Calculated properties

Q: What does DFT (LDA) give for MoSeTe [P63mc]?
A: The electron effective mass is 0.51 m_0.

Q: What does DFT-PBE give for TaScO4 [I41md]?
A: The electron effective mass is 0.90 m_0.

Task: estimate the PBE+D3 result for CdMgSi2As4 [I-4].
Answer: electron effective mass 0.10 m_0

Task: estimate the PBE+D3(BJ) result for portlandite (CaH2O2).
Answer: electron effective mass 0.49 m_0

Task: estimate the PBE+D3(BJ) result for ZnCdAs2S6 [C2].
Answer: electron effective mass 0.24 m_0

Task: estimate the GLLB-SC result for W2SeTe3 [C2/m].
Answer: electron effective mass 0.47 m_0

Q: What does DFT-PBE give for Sc3InGa4N8 [P1]?
A: The electron effective mass is 0.25 m_0.

Q: What does DFT (r2SCAN) give for SnGeSi4O12 [C222]?
A: The electron effective mass is 0.80 m_0.

Task: estimate the PBE+D3(BJ) result for Cd3ZnTe3Se [R3m].
Answer: electron effective mass 0.05 m_0

Q: What does DFT (r2SCAN) give for In5AlP3As3 [Cm]?
A: The electron effective mass is 0.06 m_0.

Task: estimate the PBE+D3(BJ) result for TiBr2Cl2 [P2] (remark: doubtful).
Answer: electron effective mass 2.83 m_0

Q: What does DFT (r2SCAN) give for MoWMg2O8 [C2] (remark: doubtful)?
A: The electron effective mass is 6.09 m_0.

Q: What does DFT-PBEsol give for In2SiGeO7 [Cm]?
A: The electron effective mass is 0.27 m_0.

Q: What does DFT (r2SCAN) give for NbScO4 [Cmc21] (remark: doubtful)?
A: The electron effective mass is 1.56 m_0.

Task: estimate the rev-vdW-DF2 result for an ultrathin sheet of Mo4SSe7 [Cm] (2 layers).
Answer: electron effective mass 2.53 m_0

Task: estimate the revPBE result for Ga2ScYO6 [R3].
Answer: electron effective mass 0.38 m_0